Calculated properties

* one HF molecule on free-standing monolayer h-BN with a ten-atom hole (two fused rings) whose 8 rim atoms each carry one H, the relaxed defect's two sides differ, and one is called the upper: rev-vdW-DF2 on r²SCAN+rVV10 geometries (remark: r2SCAN+rVV10 missed its lab check on the few such cases measured; partly strain, at r2SCAN+rVV10's lattice constant) barrier to pass through the sheet from its physisorption well on the upper side 0.066 eV